DFT results

crystal  symmetry  system  functional  remark  result
theta-Al2O3  -  (V(Al)–Zn(Al)) defect complex, lowest-energy structure on the migration pathway  HSE06  the pair may not be bound; a rival form or path lies close; not checked against measurements  ΔV_rel (q = -4, EF = EV) 6.4 Å^3; relaxation volume in charge state -4 with the Fermi level at the conduction band minimum -22.7 Å^3
m-HfO2  -  (Sn(Hf)–Ba(Hf)) defect complex, most stable geometry for each charge state  r2SCAN  not checked against measurements  ΔV_rel (q = -1, EF = EV) 20.1 Å^3; relaxation volume in charge state -1 with the Fermi level at the conduction band minimum 19.3 Å^3
diamond cubic Si  Fd-3m  S on Si's site next to Sn on Si's site, in its lowest form at each charge  r2SCAN  -  ΔV_rel (q = +2, EF = EV) 11.8 Å^3; relaxation volume in charge state +2 with the Fermi level at the conduction band minimum 6.1 Å^3; ∂E^f/∂ε_biax, (001) plane, tensile ε > 0, q = +2, EF = VBM -90 meV/%; strain derivative of the defect formation energy for uniaxial stress along [110] (tensile strain positive), charge state +2, EF at the VBM, minimum over defect orientations -44 meV/%; strain coefficient of the formation energy (tension positive) for uniaxial loading along [110] with free lateral relaxation, most positive over orientations, charge +2, Fermi level at EV -41 meV/%
rutile O2Sn  #136  (Zn(Sn)–Ta(Sn)) defect complex, most stable geometry for each charge state  DD-r2SCAN  not checked against measurements  ΔV_rel (q = +1, EF = EV) 1.1 Å^3; relaxation volume in charge state +1 with the Fermi level at the conduction band minimum 9.7 Å^3